Simulation summary

With DFT-r2SCAN, we obtain for SrZnGe in P-6m2, no. 187 a mean atomic volume of 24.7 Å³ per atom.
With DFT-r2SCAN, we obtain for AuAgIn in P4/nmm, no. 129 an a of 3.640 Å, a unit cell dimension c of 8.750 Å, a calculated density of 12.02 g/cm³, a nearest-neighbor distance averaged over all atoms of 2.904 Å and a closest atom–atom distance of 2.899 Å.
With TM, we obtain for S-site Sn (next to 2 Cu and 2 Ge) in Cu2GeS3 in Imm2, no. 44 (1 in 15) (remark: doubtful: the average over energy may be far from the value at the Fermi level itself, and can even change the other way) an electronic density of states near the Fermi level (within about 0.4 eV) of 0.185 states/eV per atom.
With SevenNet-0 (machine-learned potential), we obtain for a neutral O vacancy (next to 1 Hf and 1 Zr) in Ba3Hf2ZrO9 in P-3m1 (45-atom cell, from the pure elements) a defect formation energy of 6.47 eV.
Calculations on a neutral S-on-Se antisite (site 3 of 4) in In5Ga3Se4S4 in P1 (32-atom cell) with HSE06+D3(BJ) yield a calculated widest gap in the density of states around E_F of 1.636 eV and a calculated ε(lowest unoccupied) − ε(highest occupied) of 1.636 eV.
With DFT-r2SCAN, we obtain for the (110) MgYCu2 surface in Fm-3m, no. 225 (4.6 Å film) a WF of 3.11 eV.
With DFT-HSE06, we obtain for a neutral Pd vacancy in CaLaPd2As2 in P-3m1 (24-atom cell, from the pure elements) (remark: doubtful: it includes the strain energy of another functional's geometry) a defect formation energy of 1.48 eV.
With DFT-PBEsol, we obtain for a (11-20) slab of ordered Sc2In0.5Al0.5 (about 7 Å thick) a calculated band gap of 0.00 eV.